Calculated properties

crystal; space group; system; theory; result
orthorhombic LaY2RhPd2Al3; No. 38; [001] axis strained uniaxially by -3%; r²SCAN; maximum first-shell bond length around lanthanum 3.348 Å
orthorhombic YNi2B2; No. 70; -; r²SCAN; "cell length a 5.808 Å; unit cell dimension b 9.067 Å; cell length c 9.292 Å; theoretical density 6.187 g cm⁻³; avg. NN distance r_NN 2.109 Å; minimum distance from Y to its nearest neighbors 2.812 Å"
orthorhombic HfIrSi; No. 62; -; MACE-MPA-0 (machine-learned potential); enthalpy of formation -1.1 eV atom⁻¹
rhombohedral Hf2In2C; No. 166; -; HSE12s; theoretical E_gap 0.0 eV
orthorhombic C2Cl4N3P; No. 63; [001] axis strained uniaxially by -2%; r²SCAN+rVV10; mean atomic volume 19 Å3/atom
rhombohedral Li2BaCd2Ge2; No. 166; -; GGA-PBEsol; mean atomic volume 22 Å3/atom
hexagonal magnesium thioindate; No. 186; [1-100] axis strained uniaxially by -0.5%; r²SCAN+D3(BJ); "E(ε) − E(0) 0.112 meV atom⁻¹; uniaxial normal stress (compression negative) -0.298 GPa"
In3Ga3P5As; P3m1; -; HSE06@PBE; theoretical direct band gap 1.334 eV
rhombohedral Li3AuS2; No. 155; -; HSE; enthalpy of formation -0.9 eV atom⁻¹
cubic yttrium hexaboride; No. 221; -2% equibiaxial strain in (110); r²SCAN; "near-Fermi-level density of states (DOS, window half-width ≈ 0.2 eV) 0.114 states/eV per atom; E(ε) − E(0) 8.263 meV atom⁻¹; average in-plane stress (σ_xx + σ_yy)/2 (tensile > 0) -6.850 GPa"
VF3Cl; Pm-3m; -; LAK; mean atomic volume 13 Å3/atom
RaO; Fm-3m; -; HSEsol; mean atomic volume 23 Å3/atom
tetragonal Pd5Co2Sn; No. 139; -; GGA-PBEsol; mean atomic volume 14 Å3/atom
rhombohedral AuGaSTe; No. 160; -; TM; "near-Fermi-level density of states (DOS, window half-width ≈ 0.2 eV) 0.223 states/eV per atom; mean Fermi velocity ⟨v_F⟩ 3.549 10⁵ m/s"
monoclinic Ta2SnO6; No. 15; [010] axis strained uniaxially by -2%; GGA-PBEsol; "E(ε) − E(0) 2.191 meV atom⁻¹; uniaxial normal stress (compression negative) -2.633 GPa"
orthorhombic CaAu5Si2; No. 71; -; r²SCAN; mean atomic volume 19 Å3/atom
cubic AgCuF3; No. 221; -; SCAN; theoretical E_gap 0.0 eV
orthorhombic indium oxide bromide; No. 59; fixed TlOBr cell; r²SCAN+D3(BJ); "avg. NN distance r_NN 2.354 Å; ⟨d⟩ from the In site to its 4 NNs 2.230 Å"
La4SiO8; C2/m; -; SevenNet-0 (machine-learned potential); enthalpy of formation -3.1 eV atom⁻¹
tetragonal RhCuAl2; No. 123; -; WC; enthalpy of formation -0.7 eV atom⁻¹
cubic ScNi4Zn; No. 216; -0.75% equibiaxial strain in (001); GGA-PBEsol; "near-Fermi-level density of states (DOS, window half-width ≈ 0.2 eV) 0.630 states/eV per atom; E(ε) − E(0) 1.126 meV atom⁻¹; average in-plane stress (σ_xx + σ_yy)/2 (tensile > 0) -1.995 GPa"
tetragonal FeIr4Zn2Sn; No. 123; -; HSE; magnetization M 0.6 Bohr magnetons per atom
V2TiWS8; Pmm2; -; rVV10; min. optical phonon freq. at Γ (imag. as negative) 24.86 cm-1
monoclinic C6Br6; No. 14; +0.75% equibiaxial strain in (100); N12; effective mass of electrons 0.66 m_0